According to GGA-PBE, an I_S center in a sheet of TiS2 (on 1 of 24 sublattice sites) has a calculated gap between filled and empty levels of 0.000 eV.
At the SevenNet-0 (machine-learned potential) level, ZnCuF4 (space group I4/mcm) shows a highest zone-centre vibration of the computed cell of 432.3 cm⁻¹.
At the non-SCC DFTB (tight binding) level, a (100)-oriented Si2C surface (space group Imm2) (film thickness 8.1 Å) shows a surface energy of 1.65 J/m2.
At the r²SCAN level, a Mo_Ta center (site 1 of 2) in Ta2ScLuO8 (space group P2) (on 1 of 4 sublattice sites) (remark: doubtful: it includes the strain energy of another functional's geometry) shows a substitution energy of 4.05 eV.
At the GGA-PBEsol level, a (010)-oriented ordered Hf0.5Ti0.5 surface (space group Cm) (film thickness 6.1 Å) shows a surface energy of 2.01 J/m2.
According to HSE06@PBE, a (11-20)-oriented film of AlBN2 (slab thickness ca. 9 Å, Miller indices {110} in the underlying cubic lattice, Sb substitution at the outermost N positions) has a calculated smallest direct gap of 2.036 eV.
According to WC, a (0001)-oriented film of Ag (roughly 14 Å in thickness, outermost Ag sites occupied by Ti) has a density of states within about 0.2 eV of the Fermi level of 0.886 states/eV per atom, a spin polarisation near the Fermi level of 12.12 % and a largest spin moment on one atom of 0.611 μB.
According to MACE-MPA-0 (machine-learned potential), W3GeSi5 (space group Fmm2) has a bulk modulus of 288 GPa.